r²SCAN gives SrCaSn2 (space group Pmc21) a first-neighbor distance r(Sn–Sn) of 2.92 Å, a minimum strontium–tin bond distance d$_{min}$ of 3.32 Å and a minimum calcium–tin bond distance d$_{min}$ of 3.37 Å.
r²SCAN+U predicts that Mn1 O5 Sr2 Ti1 (space group Ima2, #46) has a minimum titanium–oxygen bond distance d$_{min}$ of 1.94 Å, a minimum manganese–oxygen bond distance d$_{min}$ of 2.02 Å and a minimum strontium–oxygen bond distance d$_{min}$ of 2.36 Å.
r²SCAN gives Al2 Ca2 La1 Ni4 (space group C2/m, #12) a minimum nickel–aluminum bond distance d$_{min}$ of 2.41 Å, a minimum lanthanum–nickel bond distance d$_{min}$ of 2.86 Å and a minimum calcium–nickel bond distance d$_{min}$ of 2.93 Å.
r²SCAN predicts that Mn24 Ni5 (space group C2, #5) has a first-neighbor distance r(Mn–Mn) of 2.24 Å and a minimum manganese–nickel bond distance d$_{min}$ of 2.54 Å.
r²SCAN+rVV10 predicts that Ba1 Se8 Ti4 (space group R-3m, #166) has a minimum titanium–selenium bond distance d$_{min}$ of 2.55 Å and a minimum barium–selenium bond distance d$_{min}$ of 3.19 Å.
r²SCAN predicts that Ga3 Mg2 Zn3 (space group Pmmm, #47) has a minimum zinc–gallium bond distance d$_{min}$ of 2.80 Å and a minimum magnesium–zinc bond distance d$_{min}$ of 2.85 Å.
r²SCAN+U gives Co1 F7 Y1 (space group P2$_1$/c, #14) a minimum cobalt–fluorine bond distance d$_{min}$ of 1.77 Å and a minimum yttrium–fluorine bond distance d$_{min}$ of 2.15 Å.
r²SCAN gives NiRh4Zn (space group C2/m) a first-neighbor distance r(Rh–Rh) of 2.60 Å, a minimum nickel–rhodium bond distance d$_{min}$ of 2.64 Å and a minimum rhodium–zinc bond distance d$_{min}$ of 2.64 Å.
r²SCAN+rVV10 predicts that C$_{15}$H$_{15}$Br$_2$NO$_4$ (space group P-1, #2) has a minimum carbon–hydrogen bond distance d$_{min}$ of 1.07 Å, a minimum carbon–oxygen bond distance d$_{min}$ of 1.21 Å, a first-neighbor distance r(C–C) of 1.37 Å, a minimum carbon–nitrogen bond distance d$_{min}$ of 1.38 Å and a minimum carbon–bromine bond distance d$_{min}$ of 1.89 Å.
r²SCAN predicts that LaRhAu (space group Pmma) has a first-neighbor distance r(Rh–Rh) of 2.47 Å, a minimum rhodium–gold bond distance d$_{min}$ of 2.65 Å and a minimum lanthanum–rhodium bond distance d$_{min}$ of 3.10 Å.
r²SCAN gives Cu2 Li1 O3 (space group Pmmn, #59) a minimum copper–oxygen bond distance d$_{min}$ of 1.83 Å and a minimum lithium–oxygen bond distance d$_{min}$ of 1.97 Å.
r²SCAN+U predicts that F7 Tl4 V1 (space group C2/m, #12) has a minimum vanadium–fluorine bond distance d$_{min}$ of 1.91 Å and a minimum thallium–fluorine bond distance d$_{min}$ of 2.46 Å.